transition state no. 3 for the aqueous cleavage of the Nb-O bond in the NbO(OH)2-ONbO(OH)2 cluster model of Nb2O5 by H2O2 (O-O bond not cleaved), 3 further explicit waters, etchant at 1 mol/L, a path on which the metal first binds the new group; at this point: H transfer; B3LYP-D4/C-PCM; Nb-O distance (bond to the leaving group) 2.453 Å; magnitude of the imaginary frequency 534 cm-1